formula; system; functional; remark; C_Q (e²qQ/h) of ¹⁷O [MHz]
amorphous InGaZnO₄ with a low mass density of 5.53 g cm⁻³; "O atom (bonded to 3 In and 1 Zn; 2.64 Å from the defect) at an O vacancy (charge 0; the missing O was bonded to 1 In, 1 Ga and 1 Zn; nearest metals Ga at 1.5 Å, Zn at 1.7 Å, In at 2.1 Å, Ga at 2.8 Å and Ga at 3.3 Å)"; HSE06 on r²SCAN geometries; "such values missed their lab check; a learned potential made the glass"; 3.82